Calculations on a bismuth-on-titanium substitution in 1T-S2Ti (1 of 9 replaced) with optB88-vdW (remark: doubtful) yield a DOS near E_F (about ±0.4 eV) of 0.228 states/eV per atom.

Calculations on the (110) face of Ge4NbTi (space group F222) (6.5 Å slab) with DFT (r2SCAN) (remark: doubtful: it includes the strain energy of another functional's geometry) yield a surface formation energy of 1.39 J/m2.

With DFT-PBE, we obtain for MgTiO3 (space group C2/m) a shortest interatomic distance of 1.770 Å.

With DFT-PBEsol, we obtain for the (11-20) face of Al7Ni (space group P-6m2) (4.2 Å slab) an average nearest-neighbor distance of 2.573 Å, a slab thickness d between the centres of the outermost atoms of 2.930 Å and a shortest interatomic distance of 2.332 Å.

When PtS2 (P-3m1) is measured, a = 3.544, c = 5.029 Å (CdI2 type) and the density is 7.85 g/cm³ (300 K). With PBE+D3(BJ), we obtain for PtS2 (space group P-3m1) a cell length a of 3.584 Å, a unit-cell parameter c of 4.643 Å, a D_calc of 8.333 g cm⁻³, an average nearest-neighbor distance of 2.396 Å and a mean interlayer d-spacing of 4.643 Å.

Calculations on AsFe3Pt3Sb2 (space group P-6) with DFT-PBEsol yield a net magnetization of 0.91 μ_B/atom.

Calculations on HfSSe3Ti (space group Pm) with r2SCAN+rVV10 yield a DOS near E_F (about ±0.4 eV) of 0.162 states/eV per atom.

Calculations on a neutral molybdenum vacancy defect (next to 3 Se and 3 Te) in MoSe3TeW (space group P3m1) (36-atom simulation cell) with vdW-DF yield a highest spin moment of any atom of 0.027 μ_B.